Ru_3 on bare Ge(100)-p(2×2) featuring buckled surface dimers, no passivation, putative ground state, reactive adsorption included by r²SCAN+rVV10 (remark: may include a change of the surface itself; an atom lies within the surface; it reacts with the surface, and a lower structure may well be missing) -> shortest Ru-Ru bond length in the cluster 3.10 Å, nearest-neighbour distance to surface Ge 2.33 Å, total Bader charge of the cluster -1.15 e, total Hirshfeld spin moment of the cluster 0.0 Bohr magnetons, energy to detach the cluster from the support with its shape held frozen (positive if bound) 15.51 eV
silicon dangling bond back-bonded to three silicon atoms near the interface of Al₂O₃ with Si(001), 0.9 Å into the Si from interface 1, the upper (001) face of Si against Al2O3, total charge +1, reaction: Si-H + H in a bond of the channel → bare Si + H2 by DFT-HSE06 (remark: one path at one site in one model; an end point may not be fully relaxed; the path dips below its start; the path dips below its end; this method missed its lab check) -> reaction energy 0.36 eV
Zr substituting for Ni at the Σ9 (221)[1-10] symmetric tilt grain boundary in CsCl-type NiAl, GB coverage: 1 Zr/(0.25 nm²), loading: tension along the GB normal, T: 0 K, lateral lattice: fixed, bicrystal: 56 sites, min. width: 4.0 Å, GB spacing: 14 Å by DFT-PBEsol (remark: not checked against measurements; a lower structure of the boundary may exist; the boundary with Zr gave way in part first, so it may depend much on the loading steps) -> relative difference in ideal tensile strength (segregated minus clean boundary) -15.9 %
amorphous SiO2 with one OH group to six Si (modelled as Si36O75H6), one CO2 molecule, at one cell's bottleneck, centred 0.7 Å from the nearest atom of the undisturbed glass, closest contact O to H 1.97 Å by r²SCAN+rVV10 (remark: not checked against measurements; the glass is a bond-switching model; a lower path may be missing) -> overall permeation barrier along the optimal minimum-energy path (MEP) through the glass, referenced to the isolated gas species 0.46 eV, diffusion barrier (highest point on the lowest-barrier path through the glass, relative to the lowest-energy site) 0.94 eV, zero-point energy (ZPE) correction to the energy barrier for permeation 0.03 eV
bare TiN(100) surface, reaction [C4H7O]* + Hf(NMe2)4 → NMe2* + [C4H7O]Hf(NMe2)3* (Hf(NMe2)4 = tetrakis(dimethylamido)hafnium) at a full inhibitor layer of butanal (bound by butanal → C4H7O* + ½ H2; 5.6 per nm²), less one molecule per cell,, cell footprint 1.78 nm² by rev-vdW-DF2//r²SCAN+rVV10 (remark: not checked against measurements) -> final-state energy with products adsorbed, relative to reactants at infinite separation 1.04 eV
amorphous In-Ga oxide (In:Ga = 3:1), O atom (neighbours In at 2.07 Å (which has 4 O), In at 2.15 Å (6 O), In at 2.20 Å (6 O); 2.83 Å from the defect) at an O vacancy (charge 0; the missing O was bonded to 2 In and 1 Ga; nearest metals Ga at 1.6 Å, In at 2.0 Å, In at 2.2 Å, Ga at 3.0 Å and In at 3.5 Å), 1 eV broadening, energy scale calibrated to ZnO's measured peak by r²SCAN with a full core hole (remark: not checked against measurements; a learned potential made the glass) -> oxygen K-edge photoabsorption cross section at peak 1 of 3 1.10 Mb, O K-edge XANES peak height (absolute cross section, 2nd of 3 peaks) 0.48 Mb, oxygen K-edge X-ray absorption cross section at peak 3 of 3 0.45 Mb
reaction Ta((CH3)3CN)* → Ta(CH3C(CH2)(CH3)N)* + H* on N-terminated ε-TaN(10-11) by RPBE//rev-vdW-DF2 -> activation barrier relative to the adsorbed reactant 0.49 eV
α-quartz silica, defect pair of the H interstitial and a S-for-O substitution, charge -1, atom: O with 2 Si at 1.58 to 1.64 Å, 2.2 Å from the defect by HSE06 ΔSCF on r²SCAN geometries (remark: such values missed their lab check) -> ΔBE(O 1s) vs. defect-free bulk -1.83 eV
zinc-blende silicon carbide, Cd-for-Si substitution, 1×10²⁰ cm⁻³ of defects in the -2 charge state, neglecting phonon-carrier scattering by PBEsol (partly with r²SCAN force constants) + T-matrix and Boltzmann transport (remark: the same calculation in r2SCAN missed its lab check on dopants that give free carriers; the defect's scattering is probably a little low; from a small supercell, whose images affect the defect strongly) -> mean defect-induced phonon scattering rate at 2 THz 1.4 ns⁻¹, mean defect-induced phonon scattering rate at 3 THz 27 ns⁻¹, mean defect-induced phonon scattering rate at 4 THz 690 ns⁻¹, mean defect-induced phonon scattering rate at 6 THz 59 ns⁻¹, mean defect-induced phonon scattering rate at 8 THz 82 ns⁻¹, mean defect-induced phonon scattering rate at 12 THz 99 ns⁻¹
an extra Ir atom in fluorosilicate glass (SiOF) with 7% F, mean over cells' lowest sites by HSE06 on r²SCAN geometries (remark: not checked against measurements; the glass is a bond-switching model; inside a band) -> trap level Et − Ev (+2/+3) -0.33 eV
platinum incorporated substitutionally at one site in the highest atomic plane of the stepped ruthenium (101̄5) surface by rev-vdW-DF2 -> Pt height above the topmost atoms of the clean surface 0.11 Å, distance of Pt from the ideal lattice position 0.11 Å, d_min(Pt–Ru) 2.62 Å, Bader effective charge of Pt -0.49 e, maximum displacement of the host atoms 0.06 Å
amorphous InZnO_x (In/Zn = 1/1), Zn atom (bonded to 5 O; 2.76 Å from the defect) at interstitial H (charge +1; as a hydroxyl; nearest metals Zn at 2.2 Å, Zn at 2.3 Å, In at 2.4 Å, Zn at 2.8 Å and In at 2.9 Å) by HSE06 on r²SCAN geometries (remark: such values missed their lab check; a learned potential made the glass) -> ⁶⁷Zn C_Q -11.2 MHz
trimethyl(pyrrolidino)silane adsorbed on amorphous Si2N2O with 1.7 NH2, 3.4 OH and 3.4 NH per nm², coverage 0.85 per nm², intact by RPBE-D3//r²SCAN+rVV10 (remark: not checked against measurements; one small patch, and a learned potential made the glass; the surface is metastable, as it has a lower form) -> ΔE_ads (negative means binding) -0.94 eV
amorphous GaZnO_x (Ga/Zn = 2/1), O atom (bonded to 2 Ga and 1 Zn; to 2 Ga and 2 Zn without the defect; 3.82 Å from the defect) at interstitial H (charge -1; as H on metal; nearest metals Ga at 1.7 Å, Ga at 1.8 Å, Ga at 3.2 Å, Ga at 3.3 Å and Ga at 3.6 Å) by DFT-r2SCAN (remark: such values missed their lab check; a learned potential made the glass; usually not the lowest form at this charge; includes a lasting rearrangement of the glass) -> electric quadrupole coupling constant C_Q of the O-17 nucleus 5.55 MHz, electric-field-gradient (EFG) asymmetry η 0.27
gas-phase reaction CoCp(CO)2 + Si(OH)4 → Co(OSi(OH)3)(CO)2 + CpH, second reactant: a molecular model of a silanol, in a model with no Si-H; surface modeled: silica by PW6B95-D3(BJ)//ωB97X-D3(BJ) (remark: not checked against measurements; the new group bends back onto the metal, which a surface may not allow) -> enthalpy change from reactants to products at 298 K 91.5 kJ mol⁻¹
aluminum nitride (AlN), Si-for-N substitution, total spin moment of 2 μB in the +3 charge state and 3 μB in the +2 charge state by DFT-r2SCAN (remark: one charge is never the lowest (negative U); the spin is unsure; this method missed its lab check) -> trap level Et − Ev (+2/+3) 0.76 eV, trap depth Ec − Et (+2/+3) 4.14 eV
isolated neutral Al–Sb diatomic system, lowest state found, classical two-body scattering using the repulsive portion of V(R), COM collision energy by scalar-relativistic LDA (remark: not checked against measurements) -> σm at 100 eV 3.82 Å², σm at 300 eV 2.31 Å², σm at 1000 eV 1.19 Å²
hexagonal zinc sulfide (ZnS) in No. 186, (0001) I3 (T2) stacking fault, periodic images 50 Å apart by HSE06 on r²SCAN geometries (remark: a shift away from the gap comes only from the repetition) -> calculated band gap reduction 0.011 eV, ΔEv relative to the perfect crystal -0.002 eV, conduction band offset relative to the perfect crystal (positive upward) -0.012 eV
silicon (Si), defect pair of the F interstitial and the C interstitial, charge 0, spin 1/2, about Cs symmetry, nucleus: C with 3 Si at 1.79 to 1.87 Å, part of the defect and with the most spin by DFT-HSE06 (remark: sensitive to the k-mesh) -> A(¹³C) principal value (smallest in magnitude) 7.81 MHz, intermediate-magnitude principal value of the ¹³C hyperfine tensor 8.32 MHz, largest-magnitude principal component of the carbon-13 HFC tensor 162 MHz, core polarisation term of the ¹³C isotropic HFCC -60.4 MHz
Σ5(310) symmetric tilt grain boundary with tilt axis [001] in fcc aluminum by PBEsol + Landauer transport (remark: the same calculation in r2SCAN missed its lab check) -> areal resistance 0.321 fΩ m², average probability of electron reflection 32.7 %, specific Landauer conductance (per unit area) 1.020 ×10¹⁵ S/m²
transformation of SiH₂F(GeH₃) plus H₂O into SiHF(OH)(GeH₃) plus H₂ under aqueous conditions, 1 M undissociated species in pure water, implicit solvent only by PBE0-D3(BJ)/SMD//B3LYP-D4 (remark: checked against only a few measurements) -> reaction free energy at 25 °C -74.9 kJ mol⁻¹
the reaction CF3CO* → CF3* + CO* on Rh(111) precovered with 4.0 CO per nm², 1.01 nm² cell by rev-vdW-DF2 -> stretched C–C distance of the dissociating bond in the transition state 2.02 Å, modulus of the imaginary harmonic frequency of the transition structure on a rigid slab 365 cm-1, net atomic Bader charges summed over the adsorbate in the transition state -0.44 e, ZPE correction to Ea,fwd -0.06 eV
In2O3 (Ia-3) with Ge on 6.25% of the In sites (1.9×10²¹ cm⁻³), periodic array of neutral dopants, site beside 6 O, at the undoped r2SCAN lattice, site symmetry -3, no spin-orbit coupling by TASK on r²SCAN geometries (remark: not checked against measurements; another form is close in energy, and other methods may prefer it) -> ΔEV on doping (host-core aligned) -0.042 eV, unfolded spectral weight of the valence band maximum 89 %, proportion of the VBM wavefunction residing on Ge 0.2 %, host-core-aligned shift of the conduction band minimum (CBM) with doping -0.266 eV, retained spectral weight at the conduction band minimum (CBM) 96 %, germanium character of the conduction band edge 4.6 %
reactant complex of the gas-phase insertion Ni(tmeda)Cl2 + SiH2 → Ni(SiH2Cl)(tmeda)Cl, triplet; tmeda: tetramethylethylenediamine by ωB97M-V//ωB97X-D3(BJ) (remark: not checked against measurements) -> relative enthalpy at 298 K (vs. separated reactants) -114.2 kJ mol⁻¹